r2SCAN+rVV10 gives C₅NbZr₄ [I4/mmm] a formation energy of -1.00 eV per atom.